Computed values

Antisite disorder in Al2Lu in Fd-3m (long-range order parameter 0.01, where 1 is ordered and 0 random) was studied in PBEsol (remark: the lattice partly rebuilt itself on relaxing; a cell changed shape, which a film might not allow), where its shortest distance from Lu to the nearest Lu equals 2.99 Å, its shortest distance from Lu to the nearest Al equals 2.75 Å and its shortest distance from Al to the nearest Al equals 2.51 Å.